Calculated properties

With PBEsol, we obtain for Ti2Nb3CN4 (P-6m2) a lowest zone-center optical phonon frequency (negative if imaginary) of 85.58 cm-1, a 300 K lattice-scattering resistivity in the basal plane of 85.52 μΩ·cm, a ρ_c (phonon-limited, 300 K) of 161.6 μΩ·cm, a dimensionless electron–phonon coupling λ_el-ph of 0.891 and a 300 K electron mean free path of 3.115 nm.